DFT results

- hexagonal VIr3 (P6_3/mmc, #194): DFT (r2SCAN) near-Fermi-level density of states (DOS, window half-width ≈ 0.2 eV) 0.373 states/eV per atom